We ran ωB97X-D3(BJ) on the gas-phase oxidative addition Rh(C2H4)(acac) + GeH4 → RhH(C2H4)(GeH3)(acac) (acac: acetylacetonate) and found that its Hirshfeld charge q_Rh in reactant 1 is 0.33 e, its r(Ge-H) for the reacting bond of reactant 2 is 1.53 Å, its Ge–H Mayer bond order in the second reactant (reacting bond) is 0.96 and its q(Ge) (Hirshfeld, second reactant) is 0.24 e.

When the gas-phase oxidative addition Rh(EtCp) + CH3CH2I → Rh(C2H5)(EtCp)I is calculated with ωB97X-D3(BJ), the Hirshfeld charge q_Rh in reactant 1 is 0.23 e, the r(C-I) for the reacting bond of reactant 2 is 2.13 Å, the C–I Mayer bond order in the second reactant (reacting bond) is 1.03 and the C Hirshfeld charge (reaction site, second reactant) is -0.08 e.